compound & space group & system & method & remark & result \\
\hline
Ti4TaNb3C8 & C2/m & neutral tantalum on the titanium site (site 1 of 2), simulation box of 48 atoms & r2SCAN meta-GGA & - & DOS within ~0.4 eV of EF 0.300 states/eV per atom \\
Pt3In7 & Im-3m & V substituting for In (4-fold site), 1 in 28 & HSE06 hybrid DFT & - & DOS within ~0.4 eV of EF 0.240 states/eV per atom; degree of spin polarisation around EF 4.99 %; maximum atom-resolved spin moment 2.744 μ_B \\
YbCo2 & Fd-3m & - & DFT-LDA & - & DOS within ~0.4 eV of EF 2.753 states/eV per atom; degree of spin polarisation around EF -50.67 %; maximum atom-resolved spin moment 1.150 μ_B \\
BaAu4Bi & F-43m & gallium replacing gold, site fraction 1/16 & r2SCAN meta-GGA & - & DOS within ~0.4 eV of EF 0.265 states/eV per atom \\
Y4AsSe3 & Pm-3m & tellurium replacing selenium, site fraction 1/12 & HSE06 hybrid DFT & - & DOS within ~0.4 eV of EF 0.388 states/eV per atom \\
Pd5Au2Sb & C2/m & neutral Sb vacancy, 32-atom cell & GGA-PBEsol & doubtful: the average over energy may be far from the value at the Fermi level itself, and can even change the other way & DOS within ~0.4 eV of EF 0.694 states/eV per atom \\
SrIrZn2 & P6_3/mmc & lithium replacing zinc, site fraction 1/16 & DFT-LDA & - & DOS within ~0.4 eV of EF 0.500 states/eV per atom \\
Nb3S4 & P-3m1 & Sb substituting for Nb (site 1 of 2), 1 in 12 & optB88-vdW & - & DOS within ~0.4 eV of EF 0.384 states/eV per atom \\
Ti6RuAlC4 & P-6m2 & tin replacing aluminum, site fraction 1/4 & r2SCAN meta-GGA & - & DOS within ~0.4 eV of EF 0.365 states/eV per atom \\
ZrMnGa5 & P4/mmm & - & GGA-PBEsol & - & DOS within ~0.4 eV of EF 0.529 states/eV per atom; degree of spin polarisation around EF -29.58 %; maximum atom-resolved spin moment 1.071 μ_B \\
GaAl2N2As & P3m1 & zinc replacing aluminum (site 3 of 4), site fraction 1/16 & optB86b-vdW & - & DOS within ~0.4 eV of EF 0.087 states/eV per atom \\
2H-niobium(IV) sulfide & P6_3/mmc & gadolinium replacing niobium, site fraction 1/8 & r²SCAN+D3(BJ) & - & DOS within ~0.4 eV of EF 0.416 states/eV per atom; degree of spin polarisation around EF 14.93 %; maximum atom-resolved spin moment 6.775 μ_B \\
LiLaGe2 & Pnma & - & GGA-PBEsol & - & DOS within ~0.4 eV of EF 0.293 states/eV per atom \\
Co5Pd4Ni & P3m1 & - & BEEF-vdW & - & DOS within ~0.4 eV of EF 1.097 states/eV per atom; degree of spin polarisation around EF -70.04 %; maximum atom-resolved spin moment 1.976 μ_B \\
TiTaSb & I4/mmm & - & HSE06 hybrid DFT & - & DOS within ~0.4 eV of EF 0.453 states/eV per atom \\
YAg2Al & Fm-3m & gold replacing silver, site fraction 1/32 & TM & doubtful: the k-mesh, or the interpolation on it, may be too coarse & DOS within ~0.4 eV of EF 0.457 states/eV per atom \\
Y3Pd2 & P4/mbm & neutral palladium on the yttrium site (4-fold site), simulation box of 30 atoms & MS-B86bl & - & DOS within ~0.4 eV of EF 0.894 states/eV per atom \\
CaCo2Ga3 & Cmcm & Cd substituting for Ga (9-fold site), 1 in 12 & r2SCAN meta-GGA & - & DOS within ~0.4 eV of EF 0.683 states/eV per atom \\
BaPtGe & P213 & K substituting for Ba, 25% K & WC & - & DOS within ~0.4 eV of EF 0.419 states/eV per atom \\
In4Sn & C2/m & Mg substituting for Sn, 1 in 6 & r2SCAN meta-GGA & - & DOS within ~0.4 eV of EF 0.431 states/eV per atom \\
NbCr4Ga & F-43m & - & optB88-vdW & - & DOS within ~0.4 eV of EF 0.651 states/eV per atom \\
MgLaAgSi2 & I-4m2 & - & r²SCAN+SOC & - & DOS within ~0.4 eV of EF 0.365 states/eV per atom \\
Sc2SbTe & P4/mmm & P substituting for Te, 1 in 8 & GGA-PBEsol & - & DOS within ~0.4 eV of EF 0.433 states/eV per atom \\
PdAu5In2 & Pbam & neutral gold monovacancy (site 2 of 3), simulation box of 32 atoms & GGA-PBEsol & - & DOS within ~0.4 eV of EF 0.364 states/eV per atom \\